compound & symmetry & functional & E$_{f}$ [eV per atom] \\
\hline
Sn$_{2}$Ge$_{5}$C & Cmm2, no. 35 & r²SCAN & 0.36 \\
MgYGaSn & Pmmm & MACE-MPA-0 (machine-learned potential) & -0.50 \\
VNb$_{2}$C$_{2}$ & Immm, no. 71 & r2SCAN+SOC & -0.61 \\
CaCdZnS$_{3}$ & Cm, no. 8 & GGA-PBEsol & -1.09 \\